Computed values

Q: What does r2SCAN+rVV10 give for a surface O atom (bonded to 2 Zr, and to C of the adsorbate; 0.1 Å above the adsorbate-free surface's top heavy atom) beside intact adsorbed hexafluoroacetylacetone (enol) on pristine monoclinic ZrO₂(1̄11) (adsorbate coverage of 0.75 per nm²) (remark: at best metastable, as a reacted form is lower)?
A: The shortest O–Zr bond length is 2.15 Å, the d_max(O–Zr) is 2.26 Å and the surface–adsorbate O–C bond length is 1.39 Å.